Calculated properties

HSE06 run on tricalcium diantimonide (Ca3Sb2) (Ia-3) finished: calculated smallest direct gap = 2.21 eV, calculated fundamental gap including spin–orbit effects = 2.07 eV, mass per unit volume = 3.07 g/cm3, formation energy with respect to competing phases = 56 meV atom⁻¹
HSE06 run on CaBi4O9 (P2/c) finished: calculated smallest direct gap = 2.58 eV, mass per unit volume = 8.20 g/cm3
HSE06 run on ordered Sc0.25Al0.75N (I-42m) finished: calculated smallest direct gap = 4.49 eV, mass per unit volume = 3.34 g/cm3, formation energy with respect to competing phases = 175 meV atom⁻¹
HSE06 run on SrGeO4H2 (I-42d) finished: calculated smallest direct gap = 6.25 eV, calculated fundamental gap including spin–orbit effects = 6.16 eV
HSE06+D3 run on CaSb2Te4 (R-3m) finished: calculated smallest direct gap = 0.66 eV, mass per unit volume = 6.16 g/cm3, formation energy with respect to competing phases = 47 meV atom⁻¹
HSE06 run on aluminium sulphide (Al2S3) (R-3c) finished: calculated smallest direct gap = 3.69 eV [experimental value: Al2S3 (P61): band gap = 4.1 eV]
HSE06 run on NiAsO3 (P1) finished: calculated smallest direct gap = 4.40 eV
HSE06 run on RbGa(SeO4)2 (P321) finished: calculated smallest direct gap = 4.89 eV, calculated fundamental gap including spin–orbit effects = 4.82 eV